Calculated properties

rev-vdW-DF2 predicts that an adlayer of NH on Al-terminated Al3Ti(110) (1.4 nm² cell) (remark: not checked against measurements) has an average formation energy per adsorbate with respect to NH$_3$ and H$_2$ gases, 0.7 adsorbates/nm² of -1.08 eV, an average formation energy per adsorbate with respect to NH$_3$ and H$_2$ gases, 2.1 adsorbates/nm² of -1.11 eV, an average formation energy per adsorbate with respect to NH$_3$ and H$_2$ gases, 4.3 adsorbates/nm² of -1.00 eV and an average formation energy per adsorbate with respect to NH$_3$ and H$_2$ gases, 12.9 adsorbates/nm² of -0.83 eV.
r2SCAN + T-matrix and Boltzmann transport gives a bromine substitutional on arsenic in ZB GaAs (charge +2, no free-carrier scattering, 1e20 defects/cm³) (remark: this method missed its lab check on dopants that give free carriers; the defect's scattering is probably a little low) a lattice thermal conductivity κ$_L$ at room temperature including only the force-constant perturbation of the defect of 24.5 W/mK.
transition-state theory on PBE0-D3(BJ) predicts that the gas-phase reaction ZnH(tBu) → ZnH2 + Me2C=CH2 (remark: not checked against measurements) has a log10 k$_{uni}$ (s⁻¹) in the high-pressure limit at 200 °C of -6.6, a log10 k$_{uni}$ (s⁻¹) in the high-pressure limit at 300 °C of -3.1 and a log10 k$_{uni}$ (s⁻¹) in the high-pressure limit at 400 °C of -0.6.
ωB97X-D3(BJ) gives gaseous Si(NsBu2)⁻ (triplet, anion of: (di-sec-butylamido)silicon) (remark: a ground state's spin is unsure) a Hirshfeld charge on Si of -0.50 e, a Hirshfeld charge on the di-sec-butylamido ligand of -0.50 e, a Hirshfeld spin on Si of 1.58 and a Hirshfeld spin population on the di-sec-butylamido ligand of 0.42.
ωB97M-V//r2SCAN+rVV10 predicts that (benzene)(1,3-cyclohexadiene)ruthenium adsorbed on bare Cu2O(111) (coverage 0.81 per nm², intact) (remark: not checked against measurements; partly dissociated, with a bond stretched by over 18%) has an adsorption energy, defined as E(adsorbate/surface) − E(surface) − E(free adsorbate) of -1.33 eV.
rev-vdW-DF2 gives EtCOOH adsorbed on bare C54-TiSi2(001) (coverage 0.64 per nm², intact) (remark: may include a relaxation of the slab itself; the thin slab distorts; the surface is metastable, as it has a lower form; a bond of the surface opens) a shortest adsorbate–surface O–Ti distance of 2.15 Å.
PBEsol (partly with r2SCAN force constants) + T-matrix and Boltzmann transport gives a carbon substitutional on boron in zinc-blende BP (neutral, 1 unpaired electron, 1e20 defects/cm³) (remark: the same calculation in r2SCAN missed its lab check; leaves out scattering by the defect's spin or reorientation; from a small supercell, whose images affect the defect strongly; sensitive to a small gap between the defect's levels) a lattice thermal conductivity κ$_L$ at room temperature in the mass-only approximation for defect scattering of 495 W/mK and a lattice thermal conductivity κ$_L$ at room temperature including only the force-constant perturbation of the defect of 439 W/mK.
CCSD(T)//ωB97X-D3(BJ) predicts that the gas-phase dissociation TiCpF → TiCp + F (remark: not checked against measurements; a ground state's spin is unsure) has a ΔE$_{diss}$(0 K) of 6.80 eV.
transition-state theory on optB88-vdW//r2SCAN+rVV10 predicts that the reaction [C4H11O3P]* + Ru(tmm)(CO)3 → [C4H11O3P]Ru(tmm)(CO)2* + CO (Ru(tmm)(CO)3 = tricarbonyl(trimethylenemethane)ruthenium) at a full inhibitor layer of butylphosphonic acid (bound by BuPO3H2 → PC4H10O3* + ½ H2; 5.4 per nm²) on bare tungsten(110) (1.48 nm² cell, gas at 10 Pa) (remark: not checked against measurements; from a constrained structure, not a true saddle; the final products' energy is unknown; with estimated vibrations) has a common logarithm of the net per-site reaction rate in s⁻¹ at 150 °C, competition from other reactions ignored of -73.6, a common logarithm of the net per-site reaction rate in s⁻¹ at 250 °C, competition from other reactions ignored of -60.2 and a common logarithm of the net per-site reaction rate in s⁻¹ at 350 °C, competition from other reactions ignored of -51.0.
HSE06 on r2SCAN+rVV10 geometries gives In-doped zinc-blende Al$_{0.83}$Sc$_{0.17}$N (8.33% of cations replaced) (stress-free, one quasi-random Al36Sc8In4N48 cell) (remark: not checked against measurements) an energy relative to the wurtzite phase of 67.7 meV per formula unit.
transition-state theory on r2SCAN+rVV10 predicts that the reaction O-H* + HfCp2Me2 → O-Hf(C5H5)2Me* + CH4 (HfCp2Me2 = bis(cyclopentadienyl)dimethylhafnium) at a full inhibitor layer of (dimethylamino)trimethylsilane (bound by SiMe3(NMe2) + H* → SiC3H9* + C2H7N; 2.5 per nm²), less one molecule per cell, on amorphous HfO$_2$ with 6.7×10¹⁴ OH/cm² (1.19 nm² cell, gas at 10 Pa) (remark: not checked against measurements; one patch of a glass that a learned potential made; with estimated vibrations) has an Arrhenius activation energy E$_a$ with the adsorbed state as initial state, T = 250 °C of 1.14 eV, a log10 of the first-order pre-exponential factor for reaction of the adsorbed species in s⁻¹ at 250 °C of 11.2, a log10[k(250 °C)/s⁻¹] for the adsorbed precursor state reacting of 0.2, a log10(k_−1/s⁻¹) for the reverse step at 250 °C of -7.7 and a log10 of the reaction probability at 250 °C of -8.6.
GGA-PBEsol predicts that Co migration by the vacancy mechanism in hcp Ru (P63/mmc) (path: the lowest for long-range travel, on Ru's site, paired with a vacancy of Ru) has an activation barrier for hopping of 2.08 eV.
r2SCAN+rVV10 gives RuO$_4$ on α-cristobalite SiO$_2$(101) with 2.4 trimethylsiloxy and 2.4 OH groups per nm² (coverage 0.61 per nm², intact) (remark: one of several forms of this termination; at best metastable, as a reacted form is lower in r2SCAN+rVV10) an adsorbate charge state from Bader charge analysis (net charge, electron gain negative) of -0.06 e and a vacuum level shift upon adsorption of 0.08 eV.
r2SCAN-D4//ωB97X-D3(BJ) predicts that Co(CH$_2$CHCH$_2$)(CO)$_3$ + N$_2$H$_4$ → Co(NH$_2$NH)(CO)$_3$ + CH$_3$CHCH$_2$ (gas-phase protonolysis) (remark: the same calculation in ωB97M-V missed its lab check on activation energies) has an enthalpy of activation at 298 K (singlet pathway, from separated reactants) of 71.7 kJ mol⁻¹.
harmonic transition-state theory on RPBE//rev-vdW-DF2 predicts that the reaction Mo((CH3)3CN)2(N(CH3)2)2* → Mo((CH3)3CN)2(CH3NCH2)(N(CH3)2)* + H* on Mo(110) has a log10 of the forward rate constant in s⁻¹ at 200 °C of 9.3, a log10 of the forward rate constant in s⁻¹ at 300 °C of 9.9, a log10 of the forward rate constant in s⁻¹ at 400 °C of 10.4, a log10 of the reverse rate coefficient in s⁻¹ per surface site at 300 °C, for unit coverages of the reacting species of -1.8 and a log₁₀ of the surface reaction probability per collision from the gas phase at 300 °C of -9.7.
transition-state theory on rev-vdW-DF2 on r2SCAN+rVV10 geometries gives one CH4 molecule in a-C:H network whose H atomic fraction is 36% (represented by C$_{96}$H$_{54}$) (remark: not checked against measurements; the glass is a bond-switching model; uncertain by an order of magnitude or more; a real film may be far more permeable; in some cells a lower path may be missing) a median log10 gas permeability over 5 cells (mol·m⁻¹·s⁻¹·Pa⁻¹, dilute limit, 25 °C) of -59.1, a median log10 gas permeability over 5 cells (mol·m⁻¹·s⁻¹·Pa⁻¹, dilute limit, 200 °C) of -42.9 and a median log10 gas permeability over 5 cells (mol·m⁻¹·s⁻¹·Pa⁻¹, dilute limit, 400 °C) of -34.7.
r2SCAN ΔSCF on r2SCAN+rVV10 geometries gives a C atom (bonded to 3 H and N; one of 2 alike) of intact adsorbed HNMe2 on Si(100)-p(2×2) (clean, buckled dimers) (coverage 0.85 per nm²) (remark: not checked against measurements) a core-level C 1s binding-energy shift (relative to C bonded to 3 H and N in gaseous HNMe2) of 0.11 eV, an initial-state part of the C 1s shift (relative to C bonded to 3 H and N in gaseous HNMe2) of 2.14 eV and a final-state (screening) part of the C 1s shift (relative to C bonded to 3 H and N in gaseous HNMe2) of -2.03 eV.
PBEsol on r2SCAN geometries predicts that copper in place of an titanium atom in amorphous Ti$_{42}$C$_{17}$N$_{41}$ (mean over sites) (remark: not checked against measurements; a learned potential made the glass; some hops differ from the host atom's; sites were chosen for an easy hop of the host's atom) has a binding energy of the solute–V_Ti pair at neighbouring sites (positive = bound) of 0.27 eV.
transition-state theory with Eckart tunneling on ωB97M-V//ωB97X-D3(BJ) gives the gas-phase reaction SiCl3(CH2CH2CH3) + cyclo[NHSiH2NHSiH2] → SiCl2(CH2CH2CH3)(cyclo[NSiH2NHSiH2]) + HCl (second reactant: a molecular model of a silazane ring of two Si; surface modeled: silicon nitride) (remark: not checked against measurements; a structure keeps a stray imaginary mode; part of the path wasn't followed, so the barrier may be higher) a log10 P$_{rxn}$ (per collision, T = 100 °C, high-pressure limit) of -13.2, a log10 P$_{rxn}$ (per collision, T = 200 °C, high-pressure limit) of -11.8, a log10 P$_{rxn}$ (per collision, T = 300 °C, high-pressure limit) of -10.9 and a log10 P$_{rxn}$ (per collision, T = 400 °C, high-pressure limit) of -10.3.
LAK on r2SCAN geometries predicts that an O atom (bonded to 4 In; 3.93 Å from the defect) at interstitial H (charge -1; as a hydroxyl; nearest metals In at 2.6 Å, In at 2.7 Å, In at 2.7 Å, In at 3.2 Å and In at 3.2 Å) in am-In$_2$O$_3$ (remark: such values missed their lab check; a learned potential made the glass; it may ionize in a larger cell; metals trap two of the electrons, and in HSE06 such forms are almost never as stable as charge +1; includes a lasting rearrangement of the glass) has a ¹⁷O quadrupolar coupling constant C_Q of 2.07 MHz.
r²SCAN predicts that Cr on Ga's site at the threading mixed (a+c) dislocation in GaN (P63mc) (Burgers vector 1/3⟨11-23⟩, line along [0001], glide plane (1-100), lowest core structure found, one defect per 10.4 Å of line) (remark: not checked against measurements) has a charge transition level ε(+3/+2) at the dislocation core, relative to the bulk VBM of 0.96 eV, a charge transition level ε(+2/+1) at the dislocation core, relative to the bulk VBM of 1.29 eV, a charge transition level ε(+1/0) at the dislocation core, relative to the bulk VBM of 1.30 eV and a charge transition level ε(+1/0) in the bulk, relative to the VBM of 1.82 eV.
GGA-PBEsol predicts that the Σ29(423)[11$\bar{2}$] symmetric tilt GB in fcc Ir (remark: not checked against measurements) has an ideal work of separation of 4.60 J/m^2.
HSE06 predicts that the tetragonal polymorph of Hf$_{0.5}$Zr$_{0.5}$O$_2$ (P42/nmc) with cerium replacing 25% of the host cations (stress-free, one quasi-random Hf12Zr12Ce8O64 cell) (remark: not checked against measurements; the tetragonal cell is distorted, and is tetragonal only on average) has a smallest of the three pseudocubic lattice parameters of 5.162 Å, a pseudocubic lattice parameter b$_{pc}$, with a$_{pc}$ ≤ b$_{pc}$ ≤ c$_{pc}$ of 5.163 Å and a pseudocubic long-axis length of 5.288 Å.
PBE0-D3(BJ)//ωB97X-D3(BJ) gives the gas-phase reaction Al(CH3CH(CH3)O)(CH3)2 + Si(NH2)4 → Al(CH3CH(CH3)O)(CH3)(NH2) + Si(CH3)(NH2)3 (second reactant: a molecular model of an amino group; surface modeled: silicon nitride) (remark: not checked against measurements; another of the model's groups binds in the highest saddle, which may lie too low) an enthalpy of activation at 298 K (singlet pathway, from separated reactants) of 21.8 kJ mol⁻¹.
B2GP-PLYP-D3(BJ)//ωB97X-D3(BJ) gives the gas-phase dissociative electron attachment e⁻ + GeMe(NH2)3 → Ge(NH2)3⁻ + CH3 (remark: not checked against measurements) a 0 K thermochemical threshold energy of 1.83 eV.
PBEsol ΔSCF on r2SCAN geometries predicts that the complex formed by a tin substitutional on zinc and a vacancy on the zinc sublattice in B4 ZnO (charge 0, atom: Sn with 5 O at 1.93 to 2.26 Å, part of the defect) (remark: such values missed their lab check, which had only other elements) has a Sn 3d binding energy minus that of tin substituting for zinc in charge state +2 of -1.13 eV.
transition-state theory on optB88-vdW//r2SCAN+rVV10 gives the reaction HfCp(NMe2)3 → C11H22HfN3* + H* (by C-H scission; HfCp(NMe2)3 = (cyclopentadienyl)tris(dimethylamido)hafnium) at a full inhibitor layer of iodoethane (bound by EtI → C2H5* + I*; 2.7 per nm²) on bare copper(111) (1.48 nm² cell, gas at 10 Pa) (remark: not checked against measurements; a product has no bond to the surface, and might desorb; an unconfirmed saddle; the inhibitors move aside, over an unknown barrier; with estimated vibrations) a log10(k_−1/s⁻¹) for the reverse step at 250 °C of 11.6.
r2SCAN + Boltzmann transport with a constant mean free path predicts that AuHf (P4/nmm) (r2SCAN structure) (remark: this method missed its lab check; a component's sign depends on the scattering that is assumed) has an initial slope dρ_H/dB of the ordinary Hall resistivity for B ∥ a at 295 K (negative if electron-like) of 0.496 ×10⁻¹⁰ m³/C, a low-field ordinary R$_H$ (295 K, H ∥ c) of 0.972 ×10⁻¹⁰ m³/C and a direction-averaged ordinary low-field Hall coefficient R$_H$ at 295 K (negative for electrons) of 0.655 ×10⁻¹⁰ m³/C.
r2SCAN + dilute-defect thermodynamics predicts that a vacancy on the molybdenum sublattice in Mo$_5$Si$_3$ (I4/mcm) (the 16k Mo site) (remark: not checked against measurements) has an effective E$_f$ of the defect in stoichiometric material at low T of 1.87 eV.
PBE0-D3(BJ)//ωB97X-D3(BJ) predicts that the gas-phase dissociative ionization e⁻ + IrCp(N2) → Ir(N2)⁺ + Cp + 2 e⁻ (remark: not checked against measurements) has a 0 K thermochemical threshold energy of 11.83 eV.
ωB97M-V//PBE0-D3(BJ) gives the gas-phase reaction Rh(acac)(cod) + NH3 → Rh(NH2)(cod) + Hacac (acac: acetylacetonato, cod: 1,5-cyclooctadiene) (remark: not checked against measurements) an enthalpy change of the reaction at 298 K of 182.3 kJ mol⁻¹, a reaction Gibbs free energy at 298 K and 1 bar of 164 kJ mol⁻¹, a reaction Gibbs free energy at 500 K and 1 bar of 150 kJ mol⁻¹ and a reaction Gibbs free energy at 700 K and 1 bar of 135 kJ mol⁻¹.
r2SCAN+rVV10 predicts that EtSH adsorbed on 4H-SiC(0001), with one H on each top Si atom (coverage 1.02 per nm², intact) has an adsorbate charge state from Bader charge analysis (net charge, electron gain negative) of -0.01 e and a vacuum level shift upon adsorption of 0.19 eV.